First-principles data

Q: What does RPBE//rev-vdW-DF2 give for Ru(tmm)(CO)3 adsorbed on Ru(10-15) precovered with 11.8 H per nm² (1.69 nm² cell, tmm: trimethylenemethane) (remark: the same calculation in rev-vdW-DF2 missed its lab check on clean surfaces; a ligand is bound by another atom than usual)?
A: The energy of adsorption (negative = exothermic) is -0.37 eV.